Computed values

At the LDA level, CuZnTlSb2 (Pmmm) (remark: doubtful) shows a density of states at the Fermi energy of 0.495 states/eV per atom. At the SCAN level, bcc arsenic (pressure: 0.5 GPa) shows a density of states at the Fermi energy of 0.475 states/eV per atom and an average band velocity magnitude at EF of 15.63 10⁵ m/s.